DFT results

formula	symmetry	system	theory	computed band gap [eV]
orthorhombic Ga2Ta4N	Pbam	-	HSE12s	0.00
orthorhombic MgBaO2	Pnma	(001) face, t_film = 6.0 Å	HISS+SOC	4.62
tetragonal Zn4SeS2Te	I-4	-	r2SCAN-L	1.78
Fe2CoNi3	Cmmm	(010) surface, 5.2 Å film	WC	0.00
tetragonal Al4CuCo3	P4/mmm	(110) face, t_film = 6.0 Å	HSE06	0.00
Ti4Mo	I4/m	-	HSEsol	0.00
PdRhLaP2	-	(100) film, ~8 Å thick, indexed on the ordered crystal's axes, outermost La replaced by Y	r²SCAN	0.00
monoclinic CuYCaTe3	P21/m	(010) face, t_film = 8.4 Å	r2SCAN+rVV10+SOC	1.54
triclinic Pb2SnO4	P1	-	rev-vdW-DF2	1.91
cubic InNiPdY	F-43m	(110) face, t_film = 7.0 Å	r²SCAN	0.00
tetragonal In3Ni	P42/mnm	(100) face, t_film = 10.1 Å	r²SCAN	0.00
MnCoPt2Ni2	P2/m	-	r2SCAN+rVV10	0.00
tetragonal SnPb4SSe4	I4/m	-	HSE06	0.54
rhombohedral Ga4Co2RuY	R-3m	-	HSE12s	0.00
hexagonal Ga3RhY2	P63/mmc	(10-10) face, t_film = 14.2 Å	HSE06	0.00
monoclinic AgLaSrSe3	P21/m	(100) face, t_film = 15.3 Å	HSE06	2.05